crystal, symmetry, case, theory, remark, result
parallel bilayer of boron phosphide on MoS2 sliding from AbA Bc to AbA Ca stacking, -, "stacking listed bottom to top, anions in uppercase, layers strained to a common in-plane lattice constant", DFT (LDA), not checked against measurements, lattice constant 3.152 Å
reaction TiF4* + SiI3* → TiF3* + SiFI3* on Si-terminated C49-TiSi2(021) (axes a < c < b), -, -, harmonic transition-state theory on r2SCAN+rVV10//rev-vdW-DF2, the same calculation in rev-vdW-DF2 missed its lab check on barriers; the surface itself rearranges; an adsorbate has partly split; further bonds break past the saddle, "log10 of the forward rate constant in s⁻¹ (200 °C, per site at unit coverages) 9.4; log10 of the forward rate constant in s⁻¹ (300 °C, per site at unit coverages) 9.8; log10 of the forward rate constant in s⁻¹ (400 °C, per site at unit coverages) 10.2"
IGZO (InGaZnO4), P2/m, "gallium-vacancy pair (Ga(Zn)–v(O)), cations ordered, O site, first shell of 2 Ga + 2 Zn with mean distance 1.99 Å, m_tot = 1 μB at q = +2 and 0 μB at q = +1, metastable (not lowest-energy) state at q = +2", DFT (r2SCAN), "one charge is never the lowest (negative U); the pair isn't bound at some charges; such barriers missed their lab check, and real ones can be far lower", Marcus capture barrier (electron capture at charge +2) 0.00 eV; classical capture barrier from the configuration-coordinate curves (hole capture at charge +1) 0.05 eV; Marcus capture barrier (hole capture at charge +1) 0.03 eV
the reaction SiCl2CH2CHCH2* → CH2CHCH2* + SiCl2* on Si-terminated NiSi2(111), -, -, rev-vdW-DF2, -, C-Si distance in the transition state (breaking bond) 2.47 Å; magnitude of the transition state's imaginary frequency (rigid slab) 152 cm-1; net Bader charge on the adsorbate in the transition state -0.55 e; zero-point correction to the forward barrier -0.04 eV
PdBe5, F-43m, cell and coordinates from the r²SCAN meta-GGA, hybrid DFT (HSE06), -, ballistic conductance per area (across the (001) plane) 0.296 ×10¹⁵ S/m²; ballistic conductance per area (across the (110) plane) 0.287 ×10¹⁵ S/m²; ballistic conductance per area (across the (111) plane) 0.285 ×10¹⁵ S/m²
a single Ti adatom on Al(111), -, -, r2SCAN+rVV10, this method missed its lab check on barriers, hopping diffusion barrier in the easiest direction 0.139 eV
"atomic F adsorbed on InP(100)-(2×2), ending in P dimers with one H each", -, coverage of 0.72 nm⁻², RPBE-D3//r2SCAN+rVV10, not checked against measurements; a bond of the surface opens, adsorption energy (negative if bound) -3.26 eV; adsorption energy (against half a free F2 molecule) -2.28 eV
free-standing (101) slab of tetragonal (P42/nmc) ZrO2 with 5 cation layers, -, "Miller indices referred to a 3.6 × 3.6 × 5.2 Å cell, 1 HCl adsorbed per 45 Å² surface cell on each side", r2SCAN on r2SCAN+rVV10 geometries, not checked against measurements; sensitive to the arrangement of H, magnitude of the difference between its faces' vacuum levels 0.01 eV
O vacancy with 2 Al substituting for 2 neighboring Hf near the a-HfO2/a-In3GaZn2O8 interface, -, at a depth of 0.1 Å in amorphous HfO2 from interface 1, HISS, one site in one model; shallow levels aren't counted; a nearby site is lower; a lower state of another sort isn't counted; includes a wider rearrangement of the stack, stable charge with the Fermi level at the VBM of amorphous In3GaZn2O8 2 e; stable charge with the Fermi level at the CBM of amorphous In3GaZn2O8 0.00 e
clean (110) facet of W, -, "reaction Hf(MeCp)2Me(OMe) → Hf(MeCp)2(OMe)* + Me* (Hf(MeCp)2Me(OMe) = methoxo(methyl)bis(methylcyclopentadienyl)hafnium) at a full inhibitor layer of acetic acid (bound by AcOH → C2H3O2* + ½ H2; 7.4 per nm²), surface cell area 1.48 nm², p = 10 Pa", transition-state theory on r2SCAN+rVV10, "not checked against measurements; from a constrained structure, not a true saddle; the final products' energy is unknown; with estimated vibrations", "log10 of the net rate per site in s⁻¹, ignoring competing reactions (150 °C) -83.0; log10 of the net rate per site in s⁻¹, ignoring competing reactions (250 °C) -68.1; log10 of the net rate per site in s⁻¹, ignoring competing reactions (350 °C) -58.0"
O + Ti system (two neutral atoms in free space), -, "head-on impact, CM-frame energies, lowest electronic state obtained", scalar-relativistic r2SCAN, not checked against measurements, distance of closest approach (at 300 eV) 0.556 Å; distance of closest approach (at 1000 eV) 0.362 Å; distance of closest approach (at 3000 eV) 0.2231 Å
"ionizing electron–C2F3 collision in the gas phase that yields the CF2 cation, a neutral CF fragment and 2 free electrons", -, parent molecule: trifluorovinyl radical, r2SCAN-D4//ωB97X-D3(BJ), not checked against measurements, thermochemical threshold energy at 0 K 14.19 eV